Computed values

Hf2Ni (I4/mcm), (101) surface, 10.0 Å film; GGA-PBEsol; density of states within about 0.2 eV of the Fermi level: 1.051 states/eV per atom
cubic WSTe(110) surface (F-43m, No. 216), 9.0 Å film; GGA-PBEsol; density of states within about 0.2 eV of the Fermi level: 0.527 states/eV per atom
orthorhombic Zr2AuB2 (Cmmm, No. 65); HSE; density of states within about 0.2 eV of the Fermi level: 0.397 states/eV per atom
Ag3Cu4 (I4/mmm), (100) surface, 4.2 Å film; HSE; density of states within about 0.2 eV of the Fermi level: 0.239 states/eV per atom
Pd4Au3Al (I4/mmm); HSE; density of states within about 0.2 eV of the Fermi level: 0.155 states/eV per atom
tetragonal Ti5CrRh4(101) surface (P4/mmm, No. 123), 11.7 Å film; GGA-PBEsol; density of states within about 0.2 eV of the Fermi level: 0.915 states/eV per atom; spin polarisation near the Fermi level: -0.06 %; largest spin moment on one atom: 0.676 μB
Hf2RuZn (P4/mmm), (110) surface, 11.4 Å film; r2SCAN+SOC; density of states within about 0.2 eV of the Fermi level: 0.477 states/eV per atom
tetragonal Ni6SnTe2 (I4mm, No. 107); HSE; density of states within about 0.2 eV of the Fermi level: 0.419 states/eV per atom
rhombohedral Hf2CSe (R3m, No. 160); HSE03; density of states within about 0.2 eV of the Fermi level: 0.111 states/eV per atom
cubic MgTaRu2(110) surface (Fm-3m, No. 225), 6.6 Å film; HLE17; density of states within about 0.2 eV of the Fermi level: 0.762 states/eV per atom
SrRh2Zn2 (I4/mmm), (100) surface, 8.5 Å film; GGA-PBEsol; density of states within about 0.2 eV of the Fermi level: 0.548 states/eV per atom
ScRuSi (P-62m); r2SCAN+SOC; density of states within about 0.2 eV of the Fermi level: 0.233 states/eV per atom
Ru3CoAl4 (I4/mmm), (100) surface, 10.4 Å film; vdW-DF-cx; density of states within about 0.2 eV of the Fermi level: 0.904 states/eV per atom
monoclinic TaNi5(100) surface (C2/m, No. 12), 7.6 Å film; r²SCAN; density of states within about 0.2 eV of the Fermi level: 1.169 states/eV per atom
CoSe2 (C2/m); HSE03; density of states within about 0.2 eV of the Fermi level: 0.212 states/eV per atom
tetragonal Ba2SrMg(110) surface (P4mm, No. 99), 12.0 Å film; GGA-PBEsol (remark: doubtful); density of states within about 0.2 eV of the Fermi level: 1.435 states/eV per atom
tetragonal RuPdGa2 (P4/mmm, No. 123); r2SCAN+SOC; density of states within about 0.2 eV of the Fermi level: 0.229 states/eV per atom; mean Fermi velocity: 7.760 10⁵ m/s
tetragonal CrSi(001) surface (P4/nmm, No. 129), 10.3 Å film; DFT-LDA; density of states within about 0.2 eV of the Fermi level: 0.837 states/eV per atom; spin polarisation near the Fermi level: -17.06 %; largest spin moment on one atom: 2.094 μB
hexagonal Ti3Ir2In3(10-10) surface (P-62m, No. 189), 12.6 Å film; r²SCAN; density of states within about 0.2 eV of the Fermi level: 0.521 states/eV per atom
trigonal ZrNb2MoN4(11-20) surface (P3m1, No. 156), 6.0 Å film; HSE; density of states within about 0.2 eV of the Fermi level: 0.299 states/eV per atom
tetragonal Sc2Ge(001) surface (P4/nmm, No. 129), 7.4 Å film; GGA-PBEsol; density of states within about 0.2 eV of the Fermi level: 0.453 states/eV per atom
tetragonal YbPb(110) surface (P4/mmm, No. 123), 5.0 Å film; r²SCAN (remark: doubtful); density of states within about 0.2 eV of the Fermi level: 0.897 states/eV per atom
monoclinic Cs4PtO4 (C2/m, No. 12); GGA-PBEsol; density of states within about 0.2 eV of the Fermi level: 1.204 states/eV per atom; shear modulus (Hill average): 12.98 GPa; Young's modulus (Hill average): 33.62 GPa; Poisson's ratio (Hill average): 0.295; longitudinal speed of sound in a polycrystal: 2.679 km/s; transverse speed of sound in a polycrystal: 1.445 km/s
hexagonal Mg2PtAl (P6_3/mmc, No. 194); HSE12; density of states within about 0.2 eV of the Fermi level: 0.231 states/eV per atom